DFT results

We ran rigid-ion Morse (force field) on 9R-barium metasilicate (+2.4% biaxial strain in the (11-20) plane, other dimensions held) and found that its strain energy is 15.06 meV per atom and its mean in-plane stress σ_∥ (positive = tensile) is 7.695 GPa.
When InAgAs2 (space group P2/m) is calculated with PET-OMat-S (machine-learned potential), the G_H is 10.50 GPa, the Young's modulus (Voigt–Reuss–Hill average) is 28.86 GPa, the polycrystalline Poisson's ratio ν (Hill average) is 0.374, the longitudinal sound velocity v_l (polycrystalline) is 2.823 km s⁻¹, the polycrystalline transverse sound velocity is 1.268 km s⁻¹ and the θ_D from the mean sound velocity is 148.3 K.
When Ba6SrCa2Zn3 (space group Cmm2) (+1.5% biaxial strain in the (001) plane) is calculated with DFT-PBEsol, the density of states within about 0.4 eV of the Fermi energy is 1.186 states/eV per atom and the mean in-plane stress σ_∥ (positive = tensile) is 0.470 GPa.
When AgTl2TaO4 (space group Cm) is calculated with N12, the formation energy per atom is -1.45 eV atom⁻¹.
When InScO3 (space group R32) is calculated with PET-MAD-S 1.6+D3(BJ) (machine-learned potential), the mean atomic volume is 12.1 Å^3/atom.
When AlGa2Mn3 (space group Cmmm, no. 65) (+3% shear strain between [010] and [001]) is calculated with PBEsol+DMFT, the long-time d-shell moment in the paramagnet (maximum over sites) is 2.726 μ_B and the maximum equal-time d-shell moment is 3.086 μ_B.
When ZnHg3Se4 (space group R3m) is calculated with DFT-r2SCAN, the mean atomic volume is 27.8 Å^3/atom.
When WTaV2Ge8 (space group P-1, no. 2) is calculated with PET-MAD-S 1.6 (machine-learned potential), the mean atomic volume is 15.0 Å^3/atom.